Calculated properties

Within optB88-vdW, a Sr-for-Ca substitution (SrCa) in tetragonal Ca2MgPd4Sb3 [P-4m2, tetragonal] (1-in-8 replacement) (remark: doubtful: it includes the strain energy of another functional's geometry) is found to have an energy of substitution of -0.25 eV.

Within optB86b-vdW, a Cl-for-S substitution (ClS) (site 3 of 3) in monoclinic Ti2Pt2S3Se5 [Pm, monoclinic] (x_Cl = 16.7%) is found to have a DOS within ~0.4 eV of EF of 0.397 states/eV per atom.

Within r2SCAN+rVV10, the trigonal Pb2CdSTe2(10-10) surface [P-3m1, trigonal] (11.3 Å thick) is found to have a calculated band gap of 0.48 eV.

Within DFT (PBEsol), a Mo-for-W substitution (MoW) in hexagonal W2Cr2CN3 [P-6m2, hexagonal] (x_Mo = 5.56%) is found to have a DOS within ~0.4 eV of EF of 0.542 states/eV per atom.